hafnium zirconium nitride Hf2ZrN [Cmmm], -1.2% axial strain in the [010] direction / HSE06 / electronic density of states near the Fermi level (within about 0.2 eV) 0.312 states/eV per atom / Fermi velocity averaged over the Fermi surface 5.148 10⁵ m/s / energy relative to the unstrained structure 1.828 meV atom⁻¹ / applied uniaxial stress (σ > 0 for tension) -2.761 GPa